Simulation summary

crystal & space group & theory & result \\
\hline
tetragonal Cu4SiP8 & I4_1/a & DFT (r2SCAN) & r.m.s. amplitude of thermal vibration of Cu along the c-axis at T = 298 K 0.093 Å; rms thermal displacement of Cu atoms normal to the c axis at 298 K 0.115 Å; r.m.s. amplitude of thermal vibration of Si along the c-axis at T = 298 K 0.080 Å; rms thermal displacement of Si atoms normal to the c axis at 298 K 0.073 Å; r.m.s. amplitude of thermal vibration of P along the c-axis at T = 298 K 0.077 Å; rms thermal displacement of P atoms normal to the c axis at 298 K 0.078 Å \\
Sr3CuFe2O8 & Pmm2 & r²SCAN+U & r.m.s. amplitude of vibration of strontium parallel to the a axis at 298 K 0.077 Å; RMS atomic displacement (Sr, b axis, 298 K) 0.079 Å; r.m.s. amplitude of thermal vibration of Sr along the c-axis at T = 298 K 0.081 Å; r.m.s. amplitude of vibration of copper parallel to the a axis at 298 K 0.063 Å; RMS atomic displacement (Cu, b axis, 298 K) 0.060 Å; r.m.s. amplitude of thermal vibration of Cu along the c-axis at T = 298 K 0.082 Å \\
BaYAgS3 & Cmcm & DFT (r2SCAN) & r.m.s. amplitude of vibration of silver parallel to the a axis at 298 K 0.118 Å; RMS atomic displacement (Ag, b axis, 298 K) 0.120 Å; r.m.s. amplitude of thermal vibration of Ag along the c-axis at T = 298 K 0.106 Å; r.m.s. amplitude of vibration of barium parallel to the a axis at 298 K 0.092 Å; RMS atomic displacement (Ba, b axis, 298 K) 0.100 Å; r.m.s. amplitude of thermal vibration of Ba along the c-axis at T = 298 K 0.149 Å \\
orthorhombic BaLaCuS3 & Pnma & r²SCAN+rVV10 & r.m.s. amplitude of vibration of copper parallel to the a axis at 298 K 0.103 Å; RMS atomic displacement (Cu, b axis, 298 K) 0.136 Å; r.m.s. amplitude of thermal vibration of Cu along the c-axis at T = 298 K 0.117 Å; r.m.s. amplitude of vibration of sulfur parallel to the a axis at 298 K 0.092 Å; RMS atomic displacement (S, b axis, 298 K) 0.088 Å; r.m.s. amplitude of thermal vibration of S along the c-axis at T = 298 K 0.098 Å \\